formula	case	functional	remark	Gibbs free energy change from the separated reactants to the product complex at 25 °C [kJ/mol]
H₃PO₄-mediated Si–O bond hydrolysis in SiF₃–OSi(OH)₃ (SiO₂ cluster model) in water	explicit solvation by 3 further H2O, 1 mol dm⁻³ etchant, by an associative mechanism	r2SCAN-D4/SMD//B3LYP-D4	this method missed its lab check	12.1
aqueous cleavage of the Si-Si bond of Si(NH2)3-SiH3 (a cluster model of silicon-rich nitride) by HF	explicit solvation by 3 further H2O, 1 mol dm⁻³ etchant, by an associative mechanism	ωB97M-V/C-PCM//B3LYP-D4	this method missed its lab check	-155.1
Si–N bond cleavage in Si(NH₂)₃-NHBH₂ (a cluster model of SiBN) by HF₂⁻ in aqueous solution	explicit solvation by 3 further H2O, 1 mol dm⁻³ etchant, by an associative mechanism	PBE0-D3(BJ)/SMD//B3LYP-D4	this method missed its lab check	-46.8
the aqueous cleavage of the Si-O bond of Si(OH)2-O in the ring Si(OH)2O(Si(OH)2O)3 (a cluster model of SiO2) by HF with H3O⁺	3 further explicit waters, etchant at 1 mol/L, its parts already together, associative path	LC-ωPBE-D3(BJ)/SMD//B3LYP-D4	this method missed its lab check	-1.6
reaction of H₃PO₄ with Ge(OH)₃–OSi(OH)₃ (model compound for oxidized SiGe) that cleaves the Ge–O linkage in aqueous solution	explicit solvation by 3 further H2O, 1 mol dm⁻³ etchant, by an associative mechanism	PBE0-D3(BJ)/SMD//B3LYP-D4	this method missed its lab check	3.4
wet-etch reaction in which aqueous OH⁻ breaks the Ge-Ge bond of germanium modeled as a GeH(GeH₃)(OH)-GeH₃ cluster	explicit solvation by 3 further H2O, 1 mol dm⁻³ etchant, by an associative mechanism	LC-ωPBE-D3(BJ)/SMD//B3LYP-D4	this method missed its lab check	18.6
the aqueous cleavage of the Si-N bond of Si(NH2)3-N(CH3)2 (a cluster model of SiCN) by water (helped by H3PO4)	3 further explicit waters, etchant at 1 mol/L, associative path	r2SCAN-D4/SMD//B3LYP-D4	this method missed its lab check	-166.4
the aqueous cleavage of the Ge-Si bond of Ge(SiH3)(OH)2-SiH3 (a cluster model of SiGe) by NH2O⁻	3 further explicit waters, etchant at 1 mol/L, associative path	ωB97M-V/C-PCM//B3LYP-D4	this method missed its lab check	-27.0
Si–N bond cleavage by aqueous HF₂⁻ in the silicon nitride cluster model Si(NH₂)F₂-N(SiH₃)₂	explicit solvation by 3 further H2O, 1 mol dm⁻³ etchant, by an associative mechanism	LC-ωPBE-D3(BJ)/SMD//B3LYP-D4	this method missed its lab check	-93.1
hydrolytic Si–N scission mediated by aqueous H₂SO₄ in a Si(OH)₃-NH₂ cluster representing silicon nitride	associative reaction path, 1 M etchant as a preformed complex, 3 added explicit waters	r2SCAN-D4/SMD//B3LYP-D4	this method missed its lab check	-88.7
the aqueous cleavage of the Si-N bond of Si(NHSiH3)(NH2)2-NHSiH3 (a cluster model of silicon nitride) by H3PO4	3 further explicit waters, etchant at 1 mol/L, associative path	ωB97M-V/SMD//B3LYP-D4	this method missed its lab check	-48.0
wet-etch step in which HCl in water breaks the Mo-O bond of the MoO₃ cluster model MoO₂(OH)-OMoO₂OH	1 M pre-complexed etchant, +3 explicit H2O, new metal-ligand bond forms first	r2SCAN-D4/SMD//B3LYP-D4	this method missed its lab check; includes the metal's uptake of water; the metal may hold too few waters; forms with a further bridge, which can be much lower, were left out	-1.8
Si–H bond scission by HF₂⁻(aq) in the Si(OSiH₃)₂(SiH₃)–H cluster representing the native oxide of Si	explicit solvation by 3 further H2O, 1 mol dm⁻³ etchant, by an associative mechanism	ωB97M-V/SMD//B3LYP-D4	this method missed its lab check	-97.4
aqueous-phase reaction of H2O with Si(OH)₃-SiH₂OH (Si cluster model) that breaks the Si-Si bond	model with 3 extra explicit waters, reacting associatively in pure water	ωB97M-V/SMD//B3LYP-D4	this method missed its lab check	-118.0
wet-etch step in which HF in water breaks the Y-O bond of the Y₂O₃ cluster model YCl₂(H₂O)-OY(OH)₂(H₂O)	pathway with the entering group first bound to the metal, at 1 M etchant with 3 more explicit waters	ωB97M-V/C-PCM//B3LYP-D4	this method missed its lab check; includes the metal's uptake of water; the metal may hold too few waters; forms with a further bridge, which can be much lower, were left out	-126.0
HF₂⁻-induced splitting of the Ti–N bond in the oxidized titanium nitride surface model Ti(OH)₃-NH₂ under aqueous conditions	pathway with the entering group first bound to the metal, at 1 M etchant with 3 more explicit waters	ωB97M-V/C-PCM//B3LYP-D4	this method missed its lab check; includes the metal's uptake of water; the metal may hold too few waters	-51.7
the aqueous cleavage of the Nb-O bond of NbO(OH)2-ONbO(OH)2 (a cluster model of Nb2O5) by H3PO4	3 further explicit waters, etchant at 1 mol/L, a path on which the metal first binds the new group	ωB97M-V/C-PCM//B3LYP-D4	this method missed its lab check; includes the metal's uptake of water; the metal may hold too few waters; forms with a further bridge, which can be much lower, were left out	-6.1
aqueous acid attack by H₃O⁺ on cluster-modeled SiCN (Si(NH₂)₃-NHCH₃) with hydrolytic Si-N bond rupture	explicit solvation by 3 further H2O, 1 mol dm⁻³ etchant, by an associative mechanism	PBE0-D3(BJ)/SMD//B3LYP-D4	this method missed its lab check	-136.0
hydrolytic cleavage of the Ge–O bond in a Ge(OH)₂F-OSiH₃ cluster representing the oxide of SiGe in water	model with 3 extra explicit waters, reacting associatively in pure water	LC-ωPBE-D3(BJ)/SMD//B3LYP-D4	this method missed its lab check	17.0
H₂PO₄⁻-promoted Si–O bond hydrolysis of the SiO₂ cluster model Si(OH)₃-OSiH₃ in water	explicit solvation by 3 further H2O, 1 mol dm⁻³ etchant, by an associative mechanism	r2SCAN-D4/SMD//B3LYP-D4	this method missed its lab check	16.0
Si–O bond cleavage in SiF₃-OSi(OH)F₂ (a cluster model of SiO₂) by HF₂⁻ in aqueous solution	explicit solvation by 3 further H2O, 1 mol dm⁻³ etchant, by an associative mechanism	LC-ωPBE-D3(BJ)/SMD//B3LYP-D4	this method missed its lab check	-56.6
aqueous cleavage of the Si-O bond of Si(OH)3-OH by two HF	associative reaction path, 1 M etchant as a preformed complex, 3 added explicit waters	ωB97M-V/SMD//B3LYP-D4	this method missed its lab check	-2.3
aqueous cleavage of the Si-O bond of Si(OH)2-O in the ring Si(OH)2O(Si(OH)2O)3 (a cluster model of SiO2) by HF2⁻	explicit solvation by 3 further H2O, 1 mol dm⁻³ etchant, by an associative mechanism	ωB97M-V/C-PCM//B3LYP-D4	this method missed its lab check	-24.3
F⁻-induced Ge–Si bond scission in the SiGe model cluster Ge(SiH₃)(OH)₂-SiH₃ in water	explicit solvation by 2 further H2O, 1 mol dm⁻³ etchant, by an associative mechanism	DLPNO-CCSD(T)/CBS//B3LYP-D4 plus ωB97M-V/SMD solvation	this method missed its lab check	-3.7
Ga–N bond cleavage in Ga(OH)₂(H₂O)-NHGa(OH)₂(H₂O) (a cluster model of GaN) by HF₂⁻ in aqueous solution	pathway with the entering group first bound to the metal, at 1 M etchant with 3 more explicit waters	PBE0-D3(BJ)/SMD//B3LYP-D4	this method missed its lab check; includes the metal's uptake of water; the metal may hold too few waters; forms with a further bridge, which can be much lower, were left out	-29.8
aqueous-phase reaction of NH₃ with Si(OH)₃-SiH₃ (Si cluster model) that breaks the Si-Si bond	explicit solvation by 3 further H2O, 1 mol dm⁻³ etchant, by an associative mechanism	ωB97M-V/C-PCM//B3LYP-D4	this method missed its lab check	-67.0
aqueous Si(SiH₃)F₂-H + HF₂⁻ reaction (Si-H cleavage, Si cluster model)	explicit solvation by 3 further H2O, 1 mol dm⁻³ etchant, by an associative mechanism	DLPNO-CCSD(T)/CBS//B3LYP-D4 plus ωB97M-V/SMD solvation	this method missed its lab check	-118.6
reaction of HCl with Ge(OH)₃–OSiH₃ (model compound for oxidized SiGe) that cleaves the Ge–O linkage in aqueous solution	associative reaction path, 1 M etchant as a preformed complex, 3 added explicit waters	PBE0-D3(BJ)/SMD//B3LYP-D4	this method missed its lab check	12.4
the aqueous cleavage of the Si-O bond of Si(OSiH3)(OH)2-OSiH3 (a cluster model of SiO2) by H2O2 (keeping its O-O bond)	3 further explicit waters, etchant at 1 mol/L, associative path	ωB97M-V/C-PCM//B3LYP-D4	this method missed its lab check	48.9
hydrolysis of the Ge–O bond in the GeO₂ cluster model GeCl(OH)₂-OGeH₃ by H2O in aqueous solution	model with 3 extra explicit waters, reacting associatively in pure water	LC-ωPBE-D3(BJ)/SMD//B3LYP-D4	this method missed its lab check	15.6
Si–Sn bond cleavage in SiH₃-SnH₃ (a cluster model of SiGeSn) by OH⁻ in aqueous solution	explicit solvation by 3 further H2O, 1 mol dm⁻³ etchant, by an associative mechanism	PBE0-D3(BJ)/SMD//B3LYP-D4	this method missed its lab check; a structure keeps a stray imaginary mode	-43.6
Zr-O bond-breaking reaction in aqueous etching of Zr silicate by the F⁻ ion (cluster model Zr(OH)₃-OSi(OH)₃)	pathway with the entering group first bound to the metal, at 1 M etchant with 3 more explicit waters	r2SCAN-D4/SMD//B3LYP-D4	this method missed its lab check; includes the metal's uptake of water; the metal may hold too few waters; forms with a further bridge, which can be much lower, were left out	-31.6